Computed values

12R-PbI2 (R-3m)
functional: HSE
computed direct gap Eg^dir: 2.94 eV
computed band gap with SOC: 2.06 eV
computed Eg^dir (with SOC): 2.06 eV
experimental value: PbI2 (P-3m1): band gap = 2.3 eV; PbI2 (hexagonal, P-3m1): band gap = 2.32 eV (298 K)